First-principles data

MgZnO₂ (Pmc21) with 12.5% of the Mg sites occupied by W (2.6×10²¹ cm⁻³), ordered-alloy model without spin-orbit coupling, periodic arrangement of neutral dopant atoms, undoped bulk r2SCAN cell dimensions by TASK on r²SCAN geometries (remark: not checked against measurements; the host is distorted throughout the cell) => calculated mean energy of the lowest majority-spin impurity band in the gap (above the valence band edge) 1.88 eV, calculated bottom of the lowest majority-spin impurity band in the gap (above the valence band edge) 1.62 eV, calculated top of the lowest majority-spin impurity band in the gap (above the valence band edge) 2.00 eV, filling of the lowest majority-spin impurity band in the gap 100 %, share on W of the lowest majority-spin impurity band in the gap 26 %, share on W's neighbors of the lowest majority-spin impurity band in the gap 19 %
InAlP₂ (P-4m2) with 6.25% of the P sites occupied by O (1.4×10²¹ cm⁻³), ordered-alloy model without spin-orbit coupling, periodic arrangement of neutral dopant atoms, undoped bulk r2SCAN cell dimensions by DFT-r2SCAN (remark: not checked against measurements) => calculated mean energy of the lowest majority-spin impurity band in the gap (above the valence band edge) 0.51 eV, calculated bottom of the lowest majority-spin impurity band in the gap (above the valence band edge) 0.16 eV, calculated top of the lowest majority-spin impurity band in the gap (above the valence band edge) 0.60 eV, filling of the lowest majority-spin impurity band in the gap 100 %, share on O of the lowest majority-spin impurity band in the gap 11 %, share on O's neighbors of the lowest majority-spin impurity band in the gap 40 %